gas-phase reaction SeCl(NH2) → SeCl + NH2 by PBE0-D3(BJ) -> reactant Se-N distance to the leaving group 1.783 Å, total Wiberg-Mayer bond order to the dissociating ligand 1.09, relaxed force constant of the bond that breaks 337 N/m, q_Bader(LG), reactant (LG = leaving group) -0.31 e, electronic dissociation energy with fragments kept at their geometries in the reactant 294 kJ mol⁻¹
gas-phase reaction Se(NMe2)2 → Se(NMe2) + NMe2 by PBE0-D3(BJ) -> reactant Se-N distance to the leaving group 1.828 Å, total Wiberg-Mayer bond order to the dissociating ligand 0.93, relaxed force constant of the bond that breaks 272 N/m, q_Bader(LG), reactant (LG = leaving group) -0.37 e, electronic dissociation energy with fragments kept at their geometries in the reactant 191 kJ mol⁻¹
gas-phase reaction SeH(NEtMe) → SeH + NEtMe by PBE0-D3(BJ) -> reactant Se-N distance to the leaving group 1.842 Å, total Wiberg-Mayer bond order to the dissociating ligand 0.96, relaxed force constant of the bond that breaks 282 N/m, q_Bader(LG), reactant (LG = leaving group) -0.31 e, electronic dissociation energy with fragments kept at their geometries in the reactant 222 kJ mol⁻¹
gas-phase reaction Se(NHtBu)2 → Se(NHtBu) + NHtBu by PBE0-D3(BJ) -> reactant Se-N distance to the leaving group 1.829 Å, total Wiberg-Mayer bond order to the dissociating ligand 0.95, relaxed force constant of the bond that breaks 269 N/m, q_Bader(LG), reactant (LG = leaving group) -0.37 e, electronic dissociation energy with fragments kept at their geometries in the reactant 228 kJ mol⁻¹